First-principles data

## oxidation of the Si–H bond in the silicon cluster model Si(SiH3)F2–H by HO2⁻ in aqueous solution, 3 extra explicit H2O, [etchant] = 1 M, multistep oxidation pathway
PBE0-D3(BJ)/SMD//B3LYP-D4 results
remark: this method missed its lab check
effective activation Gibbs energy at 25 °C (maximum rise above the lowest preceding minimum, reactants included): 51.0 kJ/mol
log10 of the pseudo-first-order Eyring rate constant per bond in s⁻¹ at 25 °C and 1 mol/L etchant: 3.9

## amorphous Ta2O5 surface with an OH density of 4.7 nm⁻², reaction MoCl5 → MoCl4* + Cl* at a full inhibitor layer of (dimethylamino)trimethylsilane (bound by SiMe3(NMe2) + H* → SiC3H9* + C2H7N; 3.9 per nm²), less one molecule per cell,, surface cell area 1.27 nm²
rev-vdW-DF2//r2SCAN+rVV10 results
remark: not checked against measurements; a product has no bond to the surface, and might desorb; one patch of a glass that a learned potential made; the slab has a lower form
reaction energy from the separated reactants to the adsorbed products: -1.01 eV

## dissociation of adsorbed SiO into adsorbed O and Si on Al/Sc-terminated Al3Sc(111)
harmonic transition-state theory on r2SCAN+rVV10//rev-vdW-DF2 results
remark: the same calculation in rev-vdW-DF2 missed its lab check on barriers
log10(k_1/s⁻¹), forward step, T = 200 °C: 10.7
log10(k_1/s⁻¹), forward step, T = 300 °C: 11.0
log10(k_1/s⁻¹), forward step, T = 400 °C: 11.2
log10 of the reverse rate coefficient in s⁻¹ per surface site at 300 °C, for unit coverages of the reacting species: -1.7
log10 of the reactive sticking probability at 300 °C: 0.0

## isolated neutral Mg–Si atom pair, most stable electronic state found, E = 0 for the dissociated atoms
scalar-relativistic LDA results
remark: not checked against measurements
pair interaction energy at an interatomic distance of 0.35 Å: 1104.3 eV
pair interaction energy at an interatomic distance of 0.4 Å: 805.6 eV
pair interaction energy at an interatomic distance of 0.45 Å: 614.1 eV
pair interaction energy at an interatomic distance of 0.5 Å: 485.2 eV
pair interaction energy at an interatomic distance of 0.6 Å: 285.0 eV
pair interaction energy at an interatomic distance of 0.7 Å: 166.6 eV

## reaction MoOCl4(g) + 4/3 Al(CH3)3(g) → Mo(s) + 4/3 AlCl3(g) + CO(g) + 3/2 H2(g) + 3 CH3(g)
ωB97M(2) with measured sublimation enthalpies results
remark: the same calculation in ωB97M-V missed its lab check
ΔH_298K for the reaction: 2.33 eV

## Si(100)-(2×1) passivated with one Cl per dimer atom (two per dimer), etch step (*Si)SiCl3 + *Si-Cl → *Si-*Si + SiCl4(g), where the two that stay were already bonded before the step (SiCl4 leaving, with a neighbour's Cl; once the site has reacted with 2 HCl), 1.18 nm² supercell
HSE06-D3(BJ)//r2SCAN+rVV10 results
remark: r2SCAN+rVV10 missed its lab check on desorption; includes the strain of a crowded layer
reaction energy including product desorption: 1.35 eV
product desorption energy: 0.53 eV

## single HCl molecule on suspended single-layer h-BN containing a one-ring, six-atom vacancy with 6 singly H-terminated edge atoms, at the penetration transition state
r2SCAN+rVV10 results
Cl-H bond length in the molecule: 1.288 Å
pore expansion (mean in-plane displacement of the nearest atoms away from the guest): 0.18 Å
greatest distance by which a membrane atom is displaced: 1.53 Å
energy cost of deforming the sheet: 1.18 eV
total magnetization: 0.00 μB

## gas-phase reaction [InEtCl2]2 → 2 InEtCl2
ωB97M(2)//PBE0-D3(BJ) results
dissociation enthalpy ΔH at 298 K: 139.5 kJ/mol

## gas-phase dipolar dissociation e⁻ + AlCl2(NH3) → AlCl2⁻ + NH3⁺ + e⁻
PBE0-D3(BJ)//ωB97X-D3(BJ) results
remark: not checked against measurements
thermochemical threshold at 0 K: 8.99 eV

## clean Ir(111), P atom (in PH2; bonded to 2 H, and to 2 Ir of the surface) of reacted PH3 (split into PH2 (on Ir) and H (on Ir)), adsorbed at a surface density of 0.98 × 10¹⁴ per cm²
r2SCAN ΔSCF on r2SCAN+rVV10 geometries results
remark: its lab check passed, but had no case like this; other products may be lower
Fermi-referenced P 2p3/2 XPS binding energy calibrated to a single measured peak: 129.94 eV

## P-doped amorphous SiO2 (PSG) with eight Si atoms for every P atom (simulation cell Si32P4O74), one CH4 molecule, saddle point at the diffusion bottleneck in one simulation cell, ring of 9 Si + 1 P + 10 O, center 2.23 Å from the nearest unperturbed host atom, closest contact d(H–O) = 2.01 Å
r2SCAN+rVV10 results
remark: the glass is a bond-switching model
harmonic vibrational frequency of the guest's highest mode with the glass atoms frozen: 3280 cm⁻¹
2nd highest harmonic normal-mode frequency of the gas species with the glass network fixed: 3200 cm⁻¹
ω_harm of the guest (3rd highest mode, fixed host): 3170 cm⁻¹
ω_harm of the guest (4th highest mode, fixed host): 3060 cm⁻¹
ω_harm of the guest (5th highest mode, fixed host): 1580 cm⁻¹
ω_harm of the guest (6th highest mode, fixed host): 1550 cm⁻¹

## the gas-phase protolysis Co(acac)2 + HCl → Co(acac)Cl + Hacac, Hacac: acetylacetone (enol), acac: acetylacetonate
transition-state theory with Eckart tunneling on r2SCAN-D4//ωB97X-D3(BJ) results
remark: the same calculation in ωB97M-V missed its lab check on rates
log10(k_∞/cm³ molecule⁻¹ s⁻¹) at 100 °C: -13.0
log10(k_∞/cm³ molecule⁻¹ s⁻¹) at 200 °C: -12.9
log10(k_∞/cm³ molecule⁻¹ s⁻¹) at 300 °C: -12.8
log10(k_∞/cm³ molecule⁻¹ s⁻¹) at 400 °C: -12.8

## gas-phase electron-impact dissociative ionization e + LaCl3(PH3) → LaCl3⁺ + PH3 + 2e
r2SCAN-D4//ωB97X-D3(BJ) results
remark: not checked against measurements
thermochemical threshold at 0 K: 10.52 eV

## α-cristobalite SiO2(101) surface with 4.9 single silanol groups per nm², N atom (in C10H23MoN3; bonded to 2 C and Mo) of the adsorbed product of the step O-Mo(NtBu)2(NMe2)* + O → O-Mo(NtBu)2(NMeCH2)* + OH (earlier: Mo(NtBu)2(NMe2)2 binds at O-H and loses NMe2 as HNMe2), adsorbed at a surface density of 0.61 × 10¹⁴ per cm²
r2SCAN on r2SCAN+rVV10 geometries results
remark: the product may have lower forms
initial-state Bader charge of N (no core hole): -1.31 e
Bader charge on N in the core-hole state, including the charge of the hole: -1.24 e
change in adsorbate Bader electron population from the ground state to the core-hole state (overestimates electron transfer): 0.17

## TiN(111), with a full layer of O in the places of the next N, and H on one O in three, N atom (in H5N2, which has no bond to the surface; bonded to 2 H and N; donating an H bond to O) of reacted N2H4 (turned into H5N2 (with H from the slab, with no bond to the surface)), coverage 1.08 per nm²
r2SCAN ΔSCF on r2SCAN+rVV10 geometries results
remark: not checked against measurements; an idealized termination; other products may be lower
ΔBE_initial(N 1s) vs N bonded to 2 H and N in gas-phase N2H4 (adsorbate-free surface WF added): 1.42 eV

## a-In–Ga–Zn–O with cation ratio In:Ga:Zn = 4:2:3, O atom (bonded to 1 In, 1 Ga and 1 Zn at 1.87 to 2.04 Å), no defects, quench #6
HSE06 on r2SCAN geometries results
remark: such values missed their lab check; a learned potential made the glass
¹⁷O quadrupole coupling C_Q (eQV_zz/h): 5.24 MHz

## short-circuited V(110)/HfO2(001)/V(110) capacitor with a polar Pca2_1 film, monodomain film of 8 cation layers, body-centered cubic vanadium strained to match it, abrupt interfaces, cubic fluorite as the nonpolar reference
r2SCAN+rVV10 results
remark: not checked against measurements
normal component of the electric field within the film (negative if directed against the polarisation): -2.1 MV/cm

## 4-atom Mo cluster on bare C54-TiSi2(001)
r2SCAN+rVV10 results
remark: the thin slab distorts; the surface is metastable, as it has a lower form; this method missed its lab check; reactions weren't searched for, so a lower one may exist
energy of the surface-bond-breaking configuration relative to the lowest-energy intact configuration: -1.34 eV

## Si4O5N2 glass, one CO2 molecule, at the minimum-energy site of one simulation cell, centre 2.55 Å from the closest atom of the guest-free glass, closest contact C···O = 2.62 Å
rev-vdW-DF2 on r2SCAN+rVV10 geometries results
remark: not checked against measurements; a learned potential made the glass; for the intact gas, which may also react with the glass
E(host + dissolved gas) − E(host) − E(free gas): -0.23 eV

## Au (Fm-3m), in shear on (001) along [110], other stresses relaxed
r²SCAN results
remark: past the first instability in r2SCAN
normal strain ε_n across the shear plane at γ = 10.5%: 3.6 %
normal strain ε_n across the shear plane at γ = 12.2%: 4.4 %
normal strain ε_n across the shear plane at γ = 14%: 5.2 %
normal strain ε_n across the shear plane at γ = 15.8%: 6.0 %
normal strain ε_n across the shear plane at γ = 17.5%: 6.7 %

## single Ru adatom on the Cu_0.75Pt_0.25 top layer of Cu(111)
transition-state theory on PBEsol with r2SCAN+rVV10's prefactor results
remark: not checked against measurements; the added element's arrangement is assumed; only a scale, as the barrier is under 3 kT
Γ_hop per path in the easiest direction at 400 °C: 1.1e+11 s⁻¹

## freestanding HfO2 membrane with (101) faces and 6 cation layers, derived from the tetragonal P42/nmc polymorph, indexed to lattice parameters 3.6, 3.6 and 5.2 Å, clean slab, each 45 Å² surface cell containing 1 O vacancy and 2 Sc on outermost-layer Hf sites
LDA on r2SCAN+rVV10 geometries results
remark: the same calculation in r2SCAN+rVV10 missed its lab check; includes the doped film's leaving its phase; includes the doped film's leaving its phase with the dopants in the middle
segregation energy from the film's middle (negative if favorable): -0.336 eV per Sc

## the reactant complex of the gas-phase reaction MoOCl4 + SiH(OSiH3)3 → MoH(O)Cl3 + SiCl(OSiH3)3, singlet; second reactant: a molecular model of a hydride; surface modeled: silica
ωB97X-D3(BJ) results
ΔS with respect to the free reactants at 298 K and 1 bar: -191.0 J/(mol K)
r_Mo–O (extra reactant–reactant bond): 2.49 Å
Mo-O MBO (additional reactant–reactant bond): 0.17
sum of Hirshfeld charges on the atoms of the first reactant: 0.07 e

## monoclinic (P21/c) Hf0.5Zr0.5O2 with W on 6.25% of the cation sites and compensating vacancies on 3.12% of the cation sites, stress-free, one quasi-random Zr15Hf14W2O64 cell
r2SCAN+rVV10 results
effective number of nearest neighbors of O: 3.3
average bond length of O: 2.114 Å